DFT results

formula & system & functional & remark & result \\
\hline
unsupported (100) nanosheet of 12 cation layers taken from cubic rock-salt GaN (Fm-3m) & bare & r2SCAN+rVV10 & not checked against measurements & effective coordination number (ECoN) of cation layer 1, counted from the surface (average of the two surfaces) 5.0; effective coordination number (ECoN) of cation layer 2, counted from the surface (average of the two surfaces) 6.0; effective coordination number (ECoN) of cation layer 3, counted from the surface (average of the two surfaces) 6.0; effective coordination number (ECoN) of cation layer 4, counted from the surface (average of the two surfaces) 6.0; effective coordination number (ECoN) of cation layer 5, counted from the surface (average of the two surfaces) 6.0; effective coordination number (ECoN) of cation layer 6, counted from the surface (average of the two surfaces) 6.0 \\
bare Ru(0001) slab & HfI4 adsorbed on a full inhibitor layer of ethanol (bound by EtOH → C2H5O* + ½ H2; 5.7 per nm²), less one molecule per cell,, 1.57 nm² cell & transition-state theory on optB88-vdW//r2SCAN+rVV10 & not checked against measurements; it binds more strongly between the inhibitors; with estimated vibrations & log10 of the molecular desorption rate constant in s⁻¹ at 150 °C 11.8; log10 of the molecular desorption rate constant in s⁻¹ at 250 °C 13.0 \\
splitting of Al(CH$_{3}$)$_{3}$F* into Al(CH$_{3}$)$_{2}$F* and CH$_{3}$* on the Al$_{3}$Ti(110) surface with aluminum as the outermost layer & - & rev-vdW-DF2 & - & stretched Al-C bond length in the TS geometry (bond breaking) 2.96 Å; TS imaginary mode frequency with a frozen slab (absolute value) 52 cm^-1; transition-state net Bader charge of the adsorbate -0.88 e; zero-point vibrational energy correction to the forward reaction barrier 0.01 eV \\
La$_{2}$O$_{3}$ (0001) facet (hexagonal phase, hydroxylated with OH, rearranged) with F in place of OH at an areal density of 0.8 nm⁻² & reaction OH(surface) + 1/2 F2(g) → F(surface) + 1/2 O2(g) + 1/2 H2(g), 1.20 nm² cell & r2SCAN+rVV10 & not checked against measurements & mean reaction energy between zero coverage and this coverage -1.26 eV \\